gas-phase dissociative ionization e⁻ + Sn(hmds)(OH) → Sn(OH)⁺ + hmds + 2 e⁻, hmds: bis(trimethylsilyl)amido
functional: ωB97M-V//ωB97X-D3(BJ)
remark: not checked against measurements
thermochemical threshold energy at 0 K: 10.20 eV

gas-phase ion-pair dissociation e⁻ + CHF<sub>2</sub>CF<sub>2</sub>CHF<sub>2</sub> → CHF<sub>2</sub>CF<sub>2</sub>CHF⁺ + F⁻ + e⁻, parent molecule: 1,1,2,2,3,3-hexafluoropropane
functional: CCSD(T)//ωB97X-D3(BJ)
remark: not checked against measurements
thermochemical threshold energy at 0 K: 10.92 eV

gas-phase dissociative ionization e⁻ + InCl3(OMe2) → InCl3⁺ + Me2O + 2 e⁻
functional: CCSD(T)//ωB97X-D3(BJ)
remark: not checked against measurements
thermochemical threshold energy at 0 K: 12.20 eV

gas-phase ion-pair dissociation e⁻ + HfCl<sub>3</sub>(OAc) → HfCl<sub>2</sub>(OAc)⁺ + Cl⁻ + e⁻
functional: CCSD(T)//ωB97X-D3(BJ)
remark: not checked against measurements
thermochemical threshold energy at 0 K: 8.04 eV

the gas-phase dissociative ionization e⁻ + Ru(allyl)I(CO) → Ru(allyl)(CO)⁺ + I + 2 e⁻
functional: CCSD(T)//ωB97X-D3(BJ)
remark: not checked against measurements; some of this molecule's thresholds have a large triples correction
thermochemical threshold energy at 0 K: 9.94 eV

gas-phase dissociative ionization e⁻ + SiCl3(NHtBu) → SiCl3⁺ + NHtBu + 2 e⁻
functional: CCSD(T)//ωB97X-D3(BJ)
remark: not checked against measurements
thermochemical threshold energy at 0 K: 12.38 eV

the gas-phase dissociative ionization e⁻ + W(CO)5(thf) → W(CO)5 + THF⁺ + 2 e⁻, thf: tetrahydrofuran
functional: r2SCAN-D4//ωB97X-D3(BJ)
remark: not checked against measurements
thermochemical threshold energy at 0 K: 10.23 eV

gas-phase dissociative electron attachment e⁻ + Sb(SMe)3 → Sb(SMe)2 + SMe⁻
functional: r2SCAN-D4//ωB97X-D3(BJ)
remark: not checked against measurements
thermochemical threshold energy at 0 K: 0.65 eV

gas-phase dissociative ionization e⁻ + NiCl2(SMe2) → NiCl(SMe2) + Cl⁺ + 2 e⁻
functional: CCSD(T)//ωB97X-D3(BJ)
remark: not checked against measurements
thermochemical threshold energy at 0 K: 15.97 eV

the gas-phase dissociative ionization e⁻ + Se(NH2)(NHtBu) → Se(NHtBu) + NH2⁺ + 2 e⁻
functional: CCSD(T)//ωB97X-D3(BJ)
remark: not checked against measurements
thermochemical threshold energy at 0 K: 13.37 eV

gas-phase ion-pair formation e⁻ + Ti(GeH3)(NMe2)3 → Ti(GeH3)(NMe2)2⁻ + NMe2⁺ (rearranged) + e⁻
functional: PBE0-D3(BJ)//ωB97X-D3(BJ)
remark: not checked against measurements
thermochemical threshold energy at 0 K: 8.45 eV

gas-phase dissociative electron attachment e⁻ + c-C4H3F5 → C4H3F4⁻ (SMILES F[C]1CC(F)C1(F)F) + F, parent molecule: 1,1,2,2,3-pentafluorocyclobutane
functional: CCSD(T)//ωB97X-D3(BJ)
remark: not checked against measurements
thermochemical threshold energy at 0 K: 3.57 eV

the gas-phase dissociative electron attachment e⁻ + Se(NH2)(OtBu) → Se(NH2) + OtBu⁻
functional: r2SCAN-D4//ωB97X-D3(BJ)
remark: not checked against measurements
thermochemical threshold energy at 0 K: 0.41 eV

gas-phase dissociative ionization e⁻ + BMe3(thf) → BMe2(thf) + CH3⁺ + 2 e⁻, thf: tetrahydrofuran
functional: r2SCAN-D4//ωB97X-D3(BJ)
remark: not checked against measurements
thermochemical threshold energy at 0 K: 14.00 eV

gas-phase dissociative electron attachment e⁻ + WCl5(NEt2) → WCl5⁻ + NEt2
functional: B2GP-PLYP-D3(BJ)//ωB97X-D3(BJ)
remark: not checked against measurements
thermochemical threshold energy at 0 K: -0.69 eV

the gas-phase dissociative electron attachment e⁻ + SeMe(NHtBu) → Se(NHtBu) + CH3⁻
functional: PBE0-D3(BJ)//ωB97X-D3(BJ)
remark: not checked against measurements
thermochemical threshold energy at 0 K: 2.29 eV

gas-phase dissociative ionization e⁻ + TaCl3(OiPr)2 → TaCl3(OiPr)⁺ + OiPr + 2 e⁻
functional: ωB97M-V//ωB97X-D3(BJ)
remark: not checked against measurements
thermochemical threshold energy at 0 K: 10.61 eV

gas-phase dissociative ionization e⁻ + Ru(CO)(tBu-dad) → Ru(tBu-dad)⁺ + CO + 2 e⁻, tBu-dad: 1,4-di-tert-butyl-1,4-diazabutadiene
functional: ωB97M-V//ωB97X-D3(BJ)
remark: not checked against measurements; far from the other functionals; a ground state's spin is unsure
thermochemical threshold energy at 0 K: 7.23 eV

gas-phase dissociative ionization e⁻ + SeH(NEt2) → SeH⁺ + NEt2 + 2 e⁻
functional: r2SCAN-D4//ωB97X-D3(BJ)
remark: not checked against measurements
thermochemical threshold energy at 0 K: 11.61 eV

gas-phase dissociative ionization e⁻ + InMe2(SMe) → InMe2 + SMe⁺ (rearranged) + 2 e⁻
functional: PBE0-D3(BJ)//ωB97X-D3(BJ)
remark: not checked against measurements
thermochemical threshold energy at 0 K: 11.07 eV

gas-phase dissociative ionization e⁻ + Co(CO)(NO)(NMe3) → Co(CO)(NMe3) + NO⁺ + 2 e⁻
functional: r2SCAN-D4//ωB97X-D3(BJ)
remark: not checked against measurements
thermochemical threshold energy at 0 K: 11.93 eV

the gas-phase dissociative ionization e⁻ + Ir(NMe2)2 → Ir(NMe2)⁺ + NMe2 + 2 e⁻
functional: CCSD(T)//ωB97X-D3(BJ)
remark: not checked against measurements; a ground state's spin is unsure; spin-contaminated
thermochemical threshold energy at 0 K: 10.80 eV

gas-phase dissociative ionization e⁻ + SbH2(OtBu) → SbH2 + OtBu⁺ (rearranged) + 2 e⁻
functional: ωB97M-V//ωB97X-D3(BJ)
remark: not checked against measurements
thermochemical threshold energy at 0 K: 8.52 eV

gas-phase dissociative ionization e⁻ + YCl3(NHMe2) → YCl3⁺ + HNMe2 + 2 e⁻
functional: CCSD(T)//ωB97X-D3(BJ)
remark: not checked against measurements
thermochemical threshold energy at 0 K: 12.48 eV

gas-phase ion-pair formation e⁻ + RuH(hfac)(CO)2 → RuH(CO)2⁺ + hfac⁻ + e⁻, hfac: hexafluoroacetylacetonato
functional: B2GP-PLYP-D3(BJ)//ωB97X-D3(BJ)
remark: not checked against measurements
thermochemical threshold energy at 0 K: 8.40 eV

gas-phase dissociative electron attachment e⁻ + BMe2(Me-amd) → BMe(Me-amd)⁻ + CH3, Me-amd: N,N'-dimethylacetamidinato
functional: B2GP-PLYP-D3(BJ)//ωB97X-D3(BJ)
remark: not checked against measurements
thermochemical threshold energy at 0 K: 3.28 eV

gas-phase dissociative electron attachment e⁻ + InCl2(iPr-amd) → InCl2⁻ + iPr-amd, iPr-amd: N,N'-diisopropylacetamidinato
functional: r2SCAN-D4//ωB97X-D3(BJ)
remark: not checked against measurements
thermochemical threshold energy at 0 K: 0.22 eV

reaction ScCl<sub>2</sub>(NiPr<sub>2</sub>)(g) + e⁻ → ScCl<sub>2</sub>⁺(g) + NiPr<sub>2</sub>(g) + 2e⁻
functional: r2SCAN-D4//ωB97X-D3(BJ)
remark: not checked against measurements
thermochemical threshold energy at 0 K: 10.86 eV

dissociative (e,2e) ionization of gas-phase Fe(C<sub>6</sub>H<sub>6</sub>)(C<sub>4</sub>H<sub>6</sub>) to C<sub>6</sub>H<sub>6</sub>⁺ and neutral Fe(C<sub>4</sub>H<sub>6</sub>), ligand: butadiene
functional: PBE0-D3(BJ)//ωB97X-D3(BJ)
remark: not checked against measurements; the double hybrid and the other functionals disagree
thermochemical threshold energy at 0 K: 10.47 eV

gas-phase dissociative ionization e⁻ + B(CH2SiMe3)Cl2 → B(CH2SiMe3)Cl⁺ + Cl + 2 e⁻
functional: CCSD(T)//ωB97X-D3(BJ)
remark: not checked against measurements
thermochemical threshold energy at 0 K: 11.30 eV

gas-phase ion-pair formation e⁻ + AlCl2(SMe) → AlCl2⁻ + SMe⁺ (rearranged) + e⁻
functional: PBE0-D3(BJ)//ωB97X-D3(BJ)
remark: not checked against measurements
thermochemical threshold energy at 0 K: 9.43 eV

gas-phase dissociative ionization e⁻ + Cr(C2Me2)(CO)4 → Cr(C2Me2)(CO)3 + CO⁺ + 2 e⁻, C2Me2: 2-butyne
functional: PBE0-D3(BJ)//ωB97X-D3(BJ)
remark: not checked against measurements; a ground state's spin is unsure
thermochemical threshold energy at 0 K: 15.89 eV